Calculated properties

r2SCAN predicts that TiMn2ZnO6 (R3, No. 146) (biaxially strained by -1.5% in the (0001) plane) (remark: doubtful) has a mean electron effective mass of 2.05 electron masses.